Calculated properties

Bi2 Sb2 Se3 Te3 (Cm) was studied in r2SCAN+rVV10, where its calculated band gap equals 0.31 eV. Within DFT (PBEsol), the (11-20) surface of B2NP (R3m) (7.2 Å film) is found to have a valence band maximum below the vacuum level of 5.03 eV. Within WC, a (111)-oriented cubic SrF2 surface (thickness t = 16.6 Å) (remark: doubtful: it includes the strain energy of another functional's geometry) is found to have a specific surface energy of 0.36 J m⁻². Experiment gives it a surface energy of 0.42 J/m² (single crystal, (111) face, cleavage). Within DFT (PBEsol), the (110) surface of rock-salt ScBi (Fm-3m) (6.3 Å film) is found to have an electron work function of 4.07 eV.